DFT results

Calculations on a (110)-oriented CuRu2Sc3 surface (P4/mmm) (film thickness 6.8 Å) with DFT (PBEsol) (remark: doubtful) yield a DOS within ~0.2 eV of EF of 0.900 states/eV per atom.
With r2SCAN meta-GGA, we obtain for YMn3Al4O12 (Im-3) (remark: not the ground state) a lattice parameter a of 7.166 Å.
With HSE06 hybrid DFT, we obtain for phosphorus replacing antimony in Al4As3Sb (Amm2) (on 1 of 4 sublattice sites) (remark: doubtful: it includes the strain energy of another functional's geometry) a ΔE_sub of -1.00 eV.
With DD-r2SCANH, we obtain for germanium replacing oxygen in rutile O2Sn (P4_2/mnm) (on 1 of 16 sublattice sites) a calculated largest Eg near the Fermi energy of 1.821 eV and a calculated HOMO-LUMO gap of 1.516 eV. Experimentally, undoped O2Sn (rutile, P42/mnm) has a band gap of 3.7 eV (0 K).
With HSE06 hybrid DFT, we obtain for a (100)-oriented Hf8Sn surface (I4/mmm) (film thickness 18.9 Å) a work function of 3.52 eV.
With BEEF-vdW, we obtain for Fe substituting for V in Cs2VF6 (Fm-3m) (1 in 4) a net spin magnetization integrated over the cell of 7 μB and a highest spin moment of any atom of 4.133 μB.
Calculations on a (010)-oriented AgBaBiSe3 surface (P2_1/m) (film thickness 4.3 Å) with SCAN+rVV10 yield a CBM depth below vacuum of 3.03 eV.
Calculations on gallium replacing germanium in CuGeZr (I4/mmm) (10% Ga-doped) with r2SCAN+SOC yield a DOS within ~0.4 eV of EF of 0.360 states/eV per atom.
With DFT (PBEsol), we obtain for S substituting for Te (next to 2 Cd and 2 Hg) in Cd3HgSe2Te2 (Cm) (1 in 8) a ΔE_sub of -0.27 eV.
With HSE03, we obtain for a (100)-oriented Cd3Mg2Te5 surface (C2) (film thickness 5.1 Å) a CBM depth below vacuum of 3.89 eV.
Calculations on Ca2CuGe3Pd2 (Pm) with optB86b-vdW yield a DOS within ~0.4 eV of EF of 0.550 states/eV per atom.
With MS0, we obtain for the (010) surface of In2CrTeO8 (Cmmm) (6.9 Å film) a highest spin moment of any atom of 1.931 μB.
With r2SCAN+D3(BJ), we obtain for bromine replacing tellurium in Mo2Se3Te (P-6m2) (on 1 of 6 sublattice sites) (remark: doubtful) a net spin magnetization integrated over the cell of 0.248 μB and a highest spin moment of any atom of 0.052 μB.
With optB88-vdW, we obtain for a neutral interstitial boron atom in Ga3PtZr2 (P6_3/mmc) (36-site supercell, all Δμ = 0 relative to the elemental phases) (remark: doubtful: it includes the strain energy of another functional's geometry) an E_f of 1.88 eV.
Calculations on a neutral Ag vacancy (5-fold site) in Ag2CuPO4 (P1) (32-atom cell) with DFT (PBEsol) yield a net spin magnetization integrated over the cell of 0.986 μB and a highest spin moment of any atom of 0.235 μB.
Calculations on a (001)-oriented NiPTi surface (Pnma) (film thickness 10.3 Å) with HSE06 hybrid DFT yield a work function of 3.68 eV.
With DFT (PBEsol), we obtain for Sn substituting for Cu in Cu (Fm-3m) (1 in 27) (remark: doubtful) a ΔE_sub of 0.32 eV.
Calculations on gold replacing copper (site 2 of 2) in Ag5Cu3 (Pmm2) (on 1 of 12 sublattice sites) with r2SCAN meta-GGA yield a DOS within ~0.4 eV of EF of 0.268 states/eV per atom.
With DFT (PBEsol), we obtain for BiPd5Se (P4/mmm) a DOS within ~0.4 eV of EF of 0.612 states/eV per atom.
Calculations on the (10-10) surface of Ni2InGa2 (P-3m1) (11.0 Å film) with MACE-MPA-0 (machine-learned potential) yield a surface energy per unit area of 1.25 J m⁻².
With r2SCAN meta-GGA, we obtain for a neutral In vacancy (site 3 of 3) in Sc5In3N8 (Pmmm) (32-atom cell, from the pure elements) an E_f of 4.95 eV.
With HSE06 hybrid DFT, we obtain for a (110)-oriented Bi2Pd surface (Fm-3m) (film thickness 7.2 Å) a work function of 4.26 eV.
Calculations on a neutral vacancy on the molybdenum sublattice in MoPt2 (Cmcm) (in the platinum-rich limit, using a cell of 36 atoms) with HSE06 hybrid DFT (remark: doubtful: it includes the strain energy of another functional's geometry) yield an E_f of 2.20 eV.
Calculations on a neutral vacancy on the zirconium sublattice in Sc3Sn2Zr (P-4m2) (24-atom supercell) with HSE12 (remark: doubtful: the average over energy may be far from the value at the Fermi level itself, and can even change the other way) yield a DOS within ~0.4 eV of EF of 0.456 states/eV per atom.
Calculations on a (110)-oriented NbRhRuSc surface (F-43m) (film thickness 11.2 Å) with HSE06 hybrid DFT (remark: doubtful: it includes the strain energy of another functional's geometry) yield a surface energy per unit area of 1.71 J m⁻².
Calculations on Sn substituting for C in Ge6Si3C (I-4m2) (1 in 5) with SevenNet-l3i5 (machine-learned potential) yield a ΔE_sub of -2.35 eV.
Calculations on a neutral Mg-on-Ti antisite in Mg2Ti3AlS8 (R-3m) (28-atom cell, from the pure elements) with SevenNet-0 (machine-learned potential) yield an E_f of 0.04 eV.
Calculations on the (100) surface of RaBe2P2 (I4/mmm) (7.5 Å film) with HSE06 hybrid DFT yield an ionization energy of 4.40 eV.
Calculations on N4YZr4 (I4/m) with r2SCAN meta-GGA yield a lattice parameter a of 7.426 Å and a unit-cell edge length c of 4.573 Å.
With HSE12s+SOC, we obtain for a thin film exposing the (100) face of CGa2La2Ru2 (about 13 Å thick, orientation given in the ordered crystal's axes, with aluminum in place of the outermost gallium) a calculated band gap of 0.00 eV.
Calculations on neutral antisite germanium on the gallium sublattice in Ga2GeO8Sc2 (C2/m) (26-site supercell, all Δμ = 0 relative to the elemental phases) with PET-OMat-S+D3(BJ) (machine-learned potential) yield an E_f of 1.93 eV.
Calculations on a neutral vacancy on the germanium sublattice (site 3 of 4) in CGe4Sn3 (P3m1) (32-atom supercell) with HSE12s yield a DOS within ~0.4 eV of EF of 0.210 states/eV per atom.